Relaxed structures from a DFT study of CH3OH adsorbed on Ru(10-15) precovered with 5.9 C2H5 per nm²

They can include metastable forms and reference structures, such as a clean host or a free molecule. Learned potentials proposed many of the starting structures, and made any amorphous part.

A slab (C17H44ORu80), relaxed in rev-vdW-DF2 with the first 40 atoms held:
142
Lattice="12.5651 0 0 -1.1695 10.7792 0 0 0 25" pbc="T T F"
Ru 6.883 0.747 6
Ru 6.591 3.442 6
Ru 6.299 6.136 6
Ru 6.006 8.831 6
Ru 0.308 0.034 6.134
Ru 0.016 2.728 6.134
Ru -0.276 5.423 6.134
Ru -0.569 8.118 6.134
Ru 4.544 1.856 6.803
Ru 4.252 4.551 6.803
Ru 3.96 7.246 6.803
Ru 3.667 9.941 6.803
Ru 10.535 1.143 6.937
Ru 10.242 3.838 6.937
Ru 9.95 6.533 6.937
Ru 9.657 9.227 6.937
Ru 2.498 0.271 7.607
Ru 2.205 2.966 7.607
Ru 1.913 5.661 7.607
Ru 1.621 8.355 7.607
Ru 8.196 2.252 7.741
Ru 7.903 4.947 7.741
Ru 7.611 7.642 7.741
Ru 7.318 10.337 7.741
Ru 0.159 1.381 8.411
Ru -0.134 4.075 8.411
Ru -0.426 6.77 8.411
Ru -0.718 9.465 8.411
Ru 6.149 0.667 8.544
Ru 5.857 3.362 8.544
Ru 5.564 6.057 8.544
Ru 5.272 8.752 8.544
Ru 10.385 2.49 9.214
Ru 10.092 5.185 9.214
Ru 9.8 7.88 9.214
Ru 9.508 10.574 9.214
Ru 3.81 1.777 9.348
Ru 3.518 4.471 9.348
Ru 3.225 7.166 9.348
Ru 2.933 9.861 9.348
Ru 8.345 0.898 10.018
Ru 8.063 3.597 10.006
Ru 7.752 6.29 9.992
Ru 7.473 8.995 10.006
Ru 1.758 0.193 10.112
Ru 1.476 2.89 10.131
Ru 1.169 5.577 10.127
Ru 0.894 8.29 10.134
Ru 5.999 1.997 10.796
Ru 5.698 4.718 10.785
Ru 5.404 7.385 10.795
Ru 5.122 10.107 10.798
Ru 11.977 1.332 10.92
Ru 11.696 3.981 10.912
Ru 11.381 6.71 10.929
Ru 11.122 9.374 10.938
Ru 3.912 0.4 11.632
Ru 3.64 3.131 11.65
Ru 3.303 5.799 11.597
Ru 9.645 2.407 11.708
Ru 9.341 5.095 11.697
Ru 9.037 7.776 11.714
Ru 3.063 8.503 11.651
Ru 8.767 10.496 11.707
Ru 1.587 1.553 12.325
Ru 1.294 4.196 12.332
Ru 0.974 6.894 12.327
Ru 7.011 6.199 12.44
Ru 0.663 9.57 12.426
Ru 7.614 0.811 12.486
Ru 7.279 3.538 12.455
Ru 6.688 8.872 12.465
Ru 12.092 0.04 13.07
Ru 11.572 5.285 13.067
Ru 11.224 8.036 13.154
Ru 5.264 1.945 13.276
Ru 11.931 2.656 13.305
Ru 5.045 4.569 13.319
Ru 4.774 7.331 13.278
Ru 4.368 9.984 13.314
H 9.456 1.474 14.15
H 7.539 3.584 14.322
H 6.963 8.911 14.325
C 0.508 8.972 14.497
O 8.61 1.231 14.618
H 3.95 1.423 14.626
C 6.411 3.516 14.641
H 9.404 6.666 14.635
H 1.53 7.024 14.594
C 5.885 8.574 14.644
H 6.329 2.349 14.735
H 2.189 4.726 14.698
H 9.059 8.394 14.652
H 2.436 10.538 14.684
C 4.481 0.416 14.808
H 3.748 6.687 14.841
C 9.859 7.654 14.811
H -0.52 8.576 14.808
H 11.871 5.296 14.921
H 5.406 9.599 14.889
H 12.082 0.147 14.954
C 12.244 1.305 15.012
C 11.596 4.154 14.98
C 4.175 5.635 14.962
H 0.504 9.927 15.047
H 1.863 1.292 15.138
H 9.428 4.387 15.112
C 1.506 8.005 15.12
H 2.53 8.405 15.077
H 8.362 10.279 15.385
C 2.994 4.791 15.454
H -0.123 3.854 15.615
C 8.914 0.352 15.711
H 11.396 1.551 15.672
H 3.307 3.758 15.675
C 10.272 4.063 15.738
C 0.99 1.492 15.779
H 4.918 5.728 15.761
H 6.768 7.049 15.906
C 6.175 7.967 16.024
H 1.097 2.524 16.146
H 10.063 3.03 16.058
C 6.529 3.901 16.122
H 6.791 10.771 16.111
H 6.876 4.939 16.225
C 10.398 7.75 16.237
H 1.254 7.779 16.175
C 4.99 0.387 16.251
H 5.936 0.933 16.385
H 2.557 5.217 16.379
H 11.245 7.066 16.417
H 9.442 0.908 16.503
H 5.243 7.716 16.549
H 10.742 8.768 16.487
H 7.257 3.255 16.644
H 5.56 3.805 16.633
H 10.283 4.689 16.649
H 3.981 10.131 16.592
H 1.054 0.828 16.662
H 6.752 8.652 16.669
H 4.253 0.841 16.939
H 9.612 7.487 16.97

A slab (C17H44ORu80), relaxed in rev-vdW-DF2 with the first 40 atoms held:
142
Lattice="12.5651 0 0 -1.1695 10.7792 0 0 0 25" pbc="T T F"
Ru 6.883 0.747 6
Ru 6.591 3.442 6
Ru 6.299 6.136 6
Ru 6.006 8.831 6
Ru 0.308 0.034 6.134
Ru 0.016 2.728 6.134
Ru -0.276 5.423 6.134
Ru -0.569 8.118 6.134
Ru 4.544 1.856 6.803
Ru 4.252 4.551 6.803
Ru 3.96 7.246 6.803
Ru 3.667 9.941 6.803
Ru 10.535 1.143 6.937
Ru 10.242 3.838 6.937
Ru 9.95 6.533 6.937
Ru 9.657 9.227 6.937
Ru 2.498 0.271 7.607
Ru 2.205 2.966 7.607
Ru 1.913 5.661 7.607
Ru 1.621 8.355 7.607
Ru 8.196 2.252 7.741
Ru 7.903 4.947 7.741
Ru 7.611 7.642 7.741
Ru 7.318 10.337 7.741
Ru 0.159 1.381 8.411
Ru -0.134 4.075 8.411
Ru -0.426 6.77 8.411
Ru -0.718 9.465 8.411
Ru 6.149 0.667 8.544
Ru 5.857 3.362 8.544
Ru 5.564 6.057 8.544
Ru 5.272 8.752 8.544
Ru 10.385 2.49 9.214
Ru 10.092 5.185 9.214
Ru 9.8 7.88 9.214
Ru 9.508 10.574 9.214
Ru 3.81 1.777 9.348
Ru 3.518 4.471 9.348
Ru 3.225 7.166 9.348
Ru 2.933 9.861 9.348
Ru 8.346 0.901 10.014
Ru 8.061 3.599 10.002
Ru 7.748 6.292 9.991
Ru 7.476 8.994 10.005
Ru 1.763 0.185 10.106
Ru 1.48 2.89 10.123
Ru 1.173 5.575 10.126
Ru 0.898 8.284 10.132
Ru 5.996 2 10.795
Ru 5.697 4.723 10.784
Ru 5.406 7.386 10.797
Ru 5.117 10.105 10.797
Ru 11.982 1.317 10.926
Ru 11.679 4.014 10.916
Ru 11.127 9.37 10.941
Ru 11.376 6.692 10.961
Ru 3.919 0.403 11.631
Ru 3.306 5.799 11.604
Ru 9.645 2.407 11.692
Ru 3.643 3.131 11.654
Ru 9.358 5.101 11.697
Ru 9.043 7.779 11.709
Ru 3.067 8.508 11.651
Ru 8.762 10.497 11.702
Ru 1.593 1.533 12.308
Ru 1.269 4.205 12.334
Ru 0.979 6.88 12.34
Ru 7.274 3.538 12.45
Ru 7.012 6.207 12.44
Ru 0.675 9.561 12.426
Ru 7.61 0.815 12.478
Ru 6.689 8.881 12.462
Ru 12.103 0.014 13.079
Ru 11.908 2.578 13.145
Ru 11.62 5.256 13.145
Ru 11.216 8.079 13.167
Ru 5.276 1.95 13.282
Ru 5.054 4.577 13.32
Ru 4.779 7.346 13.282
Ru 4.371 9.998 13.316
H 9.538 1.348 14.133
H 7.582 3.569 14.292
H 6.956 8.942 14.334
C 0.511 8.951 14.504
H 9.089 9.007 14.497
O 8.657 1.251 14.586
H 3.922 1.445 14.593
C 6.453 3.536 14.628
H 1.592 7.042 14.623
H 9.136 7.252 14.635
C 5.874 8.623 14.646
H 2.396 10.563 14.635
C 4.442 0.434 14.791
H 6.332 2.377 14.756
H 2.253 4.732 14.764
C 9.741 8.164 14.771
H -0.48 8.457 14.814
H 3.785 6.709 14.858
H 5.408 9.665 14.87
H 11.984 0.325 15.027
C 12.21 1.456 14.982
H 10.279 3.769 15.019
C 10.715 4.783 14.994
H 9.866 5.485 15.039
C 4.233 5.665 14.974
H 2.573 8.461 15.031
H 1.81 1.246 15.127
C 1.562 8.036 15.123
H 0.432 9.89 15.077
C 3.076 4.809 15.497
H 11.37 1.85 15.586
C 0.974 1.665 15.71
H 3.408 3.782 15.719
H 8.203 10.378 15.682
C 8.819 0.539 15.822
H 1.19 2.732 15.843
H 4.996 5.773 15.753
H -0.297 5.936 16.038
H 6.744 7.146 15.979
C 6.132 8.057 16.05
C 6.626 3.967 16.091
H 6.988 5.004 16.144
C 11.7 4.999 16.142
H 7.816 0.32 16.206
H -0.129 4.187 16.201
H 1.354 7.838 16.193
C 10.199 8.308 16.222
C 4.895 0.405 16.251
H 5.795 1.01 16.434
H 2.658 5.235 16.431
H 10.723 9.262 16.401
H 10.871 7.499 16.541
H 9.352 1.173 16.551
H 7.366 3.332 16.608
H 5.676 3.9 16.642
H 5.188 7.804 16.554
H 3.938 10.156 16.583
H 0.983 1.189 16.71
H 6.675 8.773 16.69
H 4.102 0.798 16.915
H 9.329 8.287 16.907
H 11.176 5.045 17.117

A slab (C17H44ORu80), relaxed in rev-vdW-DF2 with the first 40 atoms held:
142
Lattice="12.5651 0 0 -1.1695 10.7792 0 0 0 25" pbc="T T F"
Ru 6.883 0.747 6
Ru 6.591 3.442 6
Ru 6.299 6.136 6
Ru 6.006 8.831 6
Ru 0.308 0.034 6.134
Ru 0.016 2.728 6.134
Ru -0.276 5.423 6.134
Ru -0.569 8.118 6.134
Ru 4.544 1.856 6.803
Ru 4.252 4.551 6.803
Ru 3.96 7.246 6.803
Ru 3.667 9.941 6.803
Ru 10.535 1.143 6.937
Ru 10.242 3.838 6.937
Ru 9.95 6.533 6.937
Ru 9.657 9.227 6.937
Ru 2.498 0.271 7.607
Ru 2.205 2.966 7.607
Ru 1.913 5.661 7.607
Ru 1.621 8.355 7.607
Ru 8.196 2.252 7.741
Ru 7.903 4.947 7.741
Ru 7.611 7.642 7.741
Ru 7.318 10.337 7.741
Ru 0.159 1.381 8.411
Ru -0.134 4.075 8.411
Ru -0.426 6.77 8.411
Ru -0.718 9.465 8.411
Ru 6.149 0.667 8.544
Ru 5.857 3.362 8.544
Ru 5.564 6.057 8.544
Ru 5.272 8.752 8.544
Ru 10.385 2.49 9.214
Ru 10.092 5.185 9.214
Ru 9.8 7.88 9.214
Ru 9.508 10.574 9.214
Ru 3.81 1.777 9.348
Ru 3.518 4.471 9.348
Ru 3.225 7.166 9.348
Ru 2.933 9.861 9.348
Ru 8.346 0.901 10.018
Ru 8.063 3.601 10.005
Ru 7.749 6.29 9.987
Ru 7.472 8.998 10.007
Ru 1.753 0.188 10.115
Ru 1.476 2.885 10.136
Ru 1.171 5.565 10.122
Ru 0.896 8.292 10.136
Ru 6 2.001 10.795
Ru 5.695 4.722 10.786
Ru 5.405 7.388 10.795
Ru 5.119 10.112 10.8
Ru 11.978 1.322 10.93
Ru 11.7 3.971 10.907
Ru 11.378 6.7 10.914
Ru 11.123 9.377 10.943
Ru 3.913 0.406 11.627
Ru 3.304 5.803 11.592
Ru 3.073 8.511 11.647
Ru 9.644 2.41 11.707
Ru 3.639 3.137 11.652
Ru 9.338 5.104 11.702
Ru 9.027 7.781 11.721
Ru 8.771 10.505 11.705
Ru 1.587 1.536 12.332
Ru 1.296 4.186 12.329
Ru 0.967 6.908 12.328
Ru 7.015 6.207 12.439
Ru 7.616 0.821 12.484
Ru 7.278 3.549 12.453
Ru 6.684 8.881 12.467
Ru 0.676 9.52 12.454
Ru 12.116 0.022 13.091
Ru 11.541 5.249 13.061
Ru 11.172 8.008 13.136
Ru 5.27 1.974 13.274
Ru 11.94 2.641 13.314
Ru 5.037 4.596 13.32
Ru 4.769 7.349 13.28
Ru 4.363 10.006 13.315
H 9.484 1.452 14.147
H 1.272 7.219 14.126
C 0.747 8.271 14.239
H 7.529 3.631 14.333
H 6.949 8.931 14.332
O 8.621 1.248 14.603
H 3.939 1.515 14.595
C 6.403 3.55 14.645
H 2.125 4.819 14.641
H -0.286 7.953 14.646
C 5.868 8.602 14.647
H 2.434 10.637 14.618
H 6.333 2.384 14.739
H 9.362 6.804 14.739
H 9.06 8.543 14.675
C 4.478 0.506 14.78
H 3.686 6.761 14.794
C 9.845 7.79 14.837
H 11.881 5.282 14.912
C 4.118 5.7 14.932
H 5.395 9.636 14.882
H 12.118 0.119 14.964
C 12.261 1.284 15.017
C 11.604 4.144 14.984
H 9.441 4.404 15.132
H 1.863 1.133 15.165
C 2.914 4.884 15.414
H 2.51 8.764 15.413
H 8.308 10.304 15.458
H -0.112 3.842 15.615
C 1.421 8.704 15.552
C 8.872 0.403 15.735
H 11.412 1.527 15.678
H 3.207 3.851 15.662
C 1.011 1.46 15.779
C 10.285 4.067 15.752
H 4.84 5.799 15.751
H 6.737 7.091 15.935
H 1.05 9.68 15.893
H 1.19 2.512 16.048
C 6.142 8.01 16.036
H 7.899 0.079 16.12
H 10.066 3.037 16.071
C 6.491 3.949 16.124
C 4.949 0.474 16.234
H 6.823 4.992 16.223
C 10.465 7.955 16.224
H 2.462 5.333 16.321
H 5.878 1.042 16.396
H 11.225 7.185 16.439
H 1.224 7.968 16.354
H 10.948 8.938 16.353
H 9.393 0.974 16.522
H 5.512 3.849 16.618
H 5.204 7.763 16.553
H 3.958 10.22 16.574
H 1.021 0.876 16.72
H 7.214 3.318 16.668
H 10.31 4.693 16.663
H 6.71 8.703 16.681
H 4.185 0.903 16.908
H 9.693 7.868 17.013

A slab (C17H44ORu80), relaxed in rev-vdW-DF2 with the first 40 atoms held:
142
Lattice="12.5651 0 0 -1.1695 10.7792 0 0 0 25" pbc="T T F"
Ru 6.883 0.747 6
Ru 6.591 3.442 6
Ru 6.299 6.136 6
Ru 6.006 8.831 6
Ru 0.308 0.034 6.134
Ru 0.016 2.728 6.134
Ru -0.276 5.423 6.134
Ru -0.569 8.118 6.134
Ru 4.544 1.856 6.803
Ru 4.252 4.551 6.803
Ru 3.96 7.246 6.803
Ru 3.667 9.941 6.803
Ru 10.535 1.143 6.937
Ru 10.242 3.838 6.937
Ru 9.95 6.533 6.937
Ru 9.657 9.227 6.937
Ru 2.498 0.271 7.607
Ru 2.205 2.966 7.607
Ru 1.913 5.661 7.607
Ru 1.621 8.355 7.607
Ru 8.196 2.252 7.741
Ru 7.903 4.947 7.741
Ru 7.611 7.642 7.741
Ru 7.318 10.337 7.741
Ru 0.159 1.381 8.411
Ru -0.134 4.075 8.411
Ru -0.426 6.77 8.411
Ru -0.718 9.465 8.411
Ru 6.149 0.667 8.544
Ru 5.857 3.362 8.544
Ru 5.564 6.057 8.544
Ru 5.272 8.752 8.544
Ru 10.385 2.49 9.214
Ru 10.092 5.185 9.214
Ru 9.8 7.88 9.214
Ru 9.508 10.574 9.214
Ru 3.81 1.777 9.348
Ru 3.518 4.471 9.348
Ru 3.225 7.166 9.348
Ru 2.933 9.861 9.348
Ru 8.356 0.909 10.005
Ru 8.043 3.586 10.019
Ru 7.763 6.303 10.011
Ru 7.456 8.983 10.007
Ru 1.774 0.189 10.124
Ru 1.477 2.878 10.107
Ru 1.191 5.583 10.114
Ru 0.877 8.277 10.107
Ru 5.988 2.006 10.766
Ru 5.696 4.695 10.797
Ru 5.397 7.421 10.804
Ru 5.124 10.082 10.788
Ru 11.988 1.294 10.946
Ru 11.381 6.703 10.926
Ru 11.091 9.39 10.936
Ru 11.691 4.01 10.951
Ru 3.643 3.119 11.622
Ru 3.365 5.84 11.646
Ru 3.024 8.508 11.594
Ru 3.933 0.42 11.661
Ru 9.651 2.404 11.697
Ru 9.334 5.084 11.727
Ru 9.072 7.821 11.704
Ru 8.756 10.478 11.697
Ru 1.569 1.515 12.331
Ru 1.331 4.233 12.305
Ru 0.992 6.91 12.319
Ru 0.668 9.613 12.341
Ru 7.58 0.815 12.457
Ru 7.297 3.576 12.481
Ru 6.962 6.211 12.452
Ru 6.698 8.879 12.465
Ru 12.184 0.021 13.147
Ru 11.911 2.679 13.103
Ru 11.717 5.283 13.166
Ru 11.364 7.992 13.157
Ru 5.259 1.922 13.288
Ru 4.952 4.668 13.328
Ru 4.484 10.081 13.275
Ru 4.677 7.315 13.384
H 9.432 5.046 13.756
C 8.332 4.761 13.963
H 7.91 5.779 14.242
H 7.907 0.891 14.284
C 6.822 0.553 14.615
H 3.249 2.292 14.57
H 3.58 3.976 14.644
H 1.59 8.314 14.639
H 10.351 1.219 14.738
C 4.103 2.971 14.78
H 3.389 9.691 14.788
C 11.016 0.349 14.899
H 6.359 1.579 14.864
H 5.848 5.13 14.947
C 3.738 8.588 14.882
H 9.179 10.248 14.883
C 11.936 4.183 15.012
H 2.442 6.797 14.955
H 8.989 3.018 15.091
H 11.79 3.047 15.051
C 5.384 6.179 15.128
H 1.969 0.113 15.21
C 11.088 7.74 15.225
C 2.422 7.869 15.21
H 8.943 8.224 15.227
C 8.384 3.924 15.252
H 6.323 6.74 15.301
H 1.515 4.042 15.364
H 11.024 4.535 15.531
H 11.55 8.702 15.519
H 7.38 3.601 15.563
H 11.744 6.948 15.619
H 9.323 6.569 15.723
H 4.413 8.607 15.747
O 2.77 0.169 15.775
C 0.62 4.462 15.849
C 9.673 7.609 15.779
H 6.511 9.774 15.871
H 0.785 5.542 15.976
C 5.968 10.725 15.989
H 8.828 4.488 16.093
C 11.747 0.472 16.23
H -0.116 1.321 16.247
C 4.568 2.785 16.222
H 3.65 5.547 16.335
H 2.183 7.947 16.286
H 4.725 1.717 16.426
C 4.615 6.06 16.445
H 5.499 3.322 16.455
H 11.149 10.345 16.477
H 5.042 10.528 16.549
H 7.763 0.624 16.596
H 9.629 7.912 16.842
H 3.799 3.135 16.934
H 0.542 4.015 16.859
H 4.416 7.046 16.884
H 11.029 0.626 17.06
C 1.289 10.634 17.128
H 5.206 5.498 17.188
H 0.771 9.664 17.224
H 1.844 0.636 17.608
H 2.247 10.567 17.665

A slab (C16H40Ru80), relaxed in rev-vdW-DF2 with the first 40 atoms held:
136
Lattice="12.5651 0 0 -1.1695 10.7792 0 0 0 25" pbc="T T F"
Ru 6.883 0.747 6
Ru 6.591 3.442 6
Ru 6.299 6.136 6
Ru 6.006 8.831 6
Ru 0.308 0.034 6.134
Ru 0.016 2.728 6.134
Ru -0.276 5.423 6.134
Ru -0.569 8.118 6.134
Ru 4.544 1.856 6.803
Ru 4.252 4.551 6.803
Ru 3.96 7.246 6.803
Ru 3.667 9.941 6.803
Ru 10.535 1.143 6.937
Ru 10.242 3.838 6.937
Ru 9.95 6.533 6.937
Ru 9.657 9.227 6.937
Ru 2.498 0.271 7.607
Ru 2.205 2.966 7.607
Ru 1.913 5.661 7.607
Ru 1.621 8.355 7.607
Ru 8.196 2.252 7.741
Ru 7.903 4.947 7.741
Ru 7.611 7.642 7.741
Ru 7.318 10.337 7.741
Ru 0.159 1.381 8.411
Ru -0.134 4.075 8.411
Ru -0.426 6.77 8.411
Ru -0.718 9.465 8.411
Ru 6.149 0.667 8.544
Ru 5.857 3.362 8.544
Ru 5.564 6.057 8.544
Ru 5.272 8.752 8.544
Ru 10.385 2.49 9.214
Ru 10.092 5.185 9.214
Ru 9.8 7.88 9.214
Ru 9.508 10.574 9.214
Ru 3.81 1.777 9.348
Ru 3.518 4.471 9.348
Ru 3.225 7.166 9.348
Ru 2.933 9.861 9.348
Ru 8.338 0.899 10.011
Ru 8.067 3.597 10.01
Ru 7.752 6.29 9.993
Ru 7.476 8.994 10.002
Ru 1.758 0.193 10.111
Ru 1.477 2.89 10.129
Ru 1.171 5.574 10.13
Ru 0.896 8.29 10.136
Ru 5.998 1.995 10.786
Ru 5.698 4.722 10.786
Ru 5.404 7.385 10.797
Ru 5.118 10.111 10.778
Ru 11.98 1.333 10.918
Ru 11.693 3.982 10.914
Ru 11.382 6.709 10.931
Ru 11.121 9.371 10.934
Ru 3.912 0.401 11.635
Ru 3.307 5.803 11.6
Ru 9.629 2.392 11.729
Ru 3.646 3.134 11.654
Ru 9.345 5.097 11.699
Ru 9.039 7.774 11.712
Ru 3.069 8.502 11.653
Ru 8.757 10.503 11.72
Ru 1.59 1.551 12.324
Ru 1.289 4.188 12.335
Ru 0.976 6.891 12.33
Ru 7.604 0.809 12.446
Ru 7.015 6.199 12.443
Ru 0.658 9.572 12.425
Ru 7.285 3.525 12.462
Ru 6.695 8.892 12.464
Ru 12.098 0.037 13.061
Ru 11.577 5.279 13.069
Ru 11.218 8.043 13.154
Ru 5.291 1.938 13.28
Ru 11.931 2.647 13.289
Ru 5.054 4.577 13.326
Ru 4.794 7.345 13.287
Ru 4.393 10.007 13.308
H 7.55 3.586 14.332
H 6.996 8.976 14.31
C 0.504 8.971 14.493
H 3.975 1.428 14.634
H 9.231 6.887 14.575
H 1.537 7.028 14.576
C 5.915 8.63 14.63
C 6.422 3.515 14.651
H 2.219 4.757 14.725
H 9.162 8.649 14.747
H 2.421 10.553 14.702
C 4.485 0.406 14.811
H 6.338 2.346 14.753
C 9.834 7.778 14.818
H -0.522 8.569 14.808
H 11.962 0.11 14.936
H 3.773 6.714 14.851
H 5.44 9.66 14.869
C 12.122 1.267 15.004
C 11.518 4.141 14.963
H 11.801 5.276 14.956
C 4.208 5.665 14.972
H 0.495 9.925 15.046
H 9.401 4.628 15.115
C 1.509 8.007 15.107
H 2.53 8.414 15.064
H 1.727 1.264 15.291
C 3.031 4.817 15.472
H 11.21 1.514 15.575
H 9.784 2.978 15.616
H -0.231 3.798 15.614
C 10.152 4.016 15.638
H 3.344 3.782 15.686
H 4.957 5.766 15.765
C 0.808 1.443 15.871
H 6.835 7.158 15.937
C 6.22 8.066 16.026
C 6.529 3.913 16.13
C 5.035 0.36 16.238
H 6.873 4.953 16.225
C 10.409 7.671 16.23
H 1.259 7.771 16.161
H 6.049 0.783 16.324
H 0.882 2.464 16.274
H 11.165 6.876 16.327
H 2.606 5.239 16.404
H 5.555 3.822 16.632
H 5.294 7.81 16.56
H 10.88 8.613 16.56
H 6.779 8.792 16.641
H 3.912 10.1 16.601
H 0.81 0.755 16.737
H 7.249 3.274 16.668
H 10.185 4.342 16.694
H 4.385 0.917 16.937
H 9.607 7.444 16.958
